Computed values

cubic SnSO [#198] was studied in hybrid DFT (HSE06), where its lowest photon energy hν with α ≥ 10 μm⁻¹ equals 2.425 eV, its 589 nm reflectivity equals 26.27 %, its refractive index at 589 nm equals 3.060, its refractive index at 193 nm equals 3.045 and its imaginary refractive index (193 nm) equals 0.821.